When a Si atom (bonded to 4 O at 1.58 to 1.69 Å; 2.7 Å from the defect's centre; 1.0 Å into the amorphous SiO2 from the interface) at an O vacancy with added H (charge +1; 0.4 Å into the orthorhombic Hf0.5Zr0.5O2 from the interface) in a stack of o-Hf0.5Zr0.5O2(100)/a-SiO2 heterostructure is calculated with PBEsol ΔSCF on HSE06 geometries (remark: atoms' shifts narrowly missed their lab check; one small model of the interface; the alloy is an ordered stand-in; includes a wider rearrangement of the stack; the frozen core made Si's shifts 12% too large in test molecules), the silicon 2p binding energy minus its average over the interior of the amorphous SiO2 lacking the defect is 0.34 eV, the Si 2p initial-state shift with respect to the average binding energy in the interior of the amorphous SiO2 without the defect is 0.77 eV and the final-state contribution to the Si 2p core-level shift relative to the mean line inside defect-free amorphous SiO2 is -0.43 eV.
We ran LAK on r2SCAN geometries on an O atom (bonded to 1 In and 3 Zn at 2.00 to 2.11 Å) in In-Ga-Zn oxide (amorphous, 5:1:6 metal atomic ratio) (quenched, defect-free, sample ID 5) (remark: such values missed their lab check; a learned potential made the glass) and found that its C_Q (e²qQ/h) of ¹⁷O is 1.02 MHz.
When a complex of indium-site tin and a native oxygen interstitial (Sn_In–O_i) in cubic indium(III) oxide (charge 0, spin 1/2, on the In site with 6 O at a mean 2.19 Å, about C1 symmetry, nucleus: In with 6 O at 2.12 to 2.28 Å, 2.53 Å from the atom with the most spin) is calculated with DD-PBE0 on HSE06 geometries (remark: this charge is never the stable one), the indium-115 quadrupole coupling constant eQV_zz/h is 165 MHz and the spin-up minus spin-down electron count in the atom's Voronoi cell is 0.003 electrons.
We ran PBE0-D3(BJ)//ωB97X-D3(BJ) on the gas-phase dissociative ionization e⁻ + LaCl3(thf) → LaCl3⁺ + THF + 2 e⁻ (thf: tetrahydrofuran) (remark: not checked against measurements) and found that its reaction threshold energy from thermochemistry at 0 K is 11.27 eV.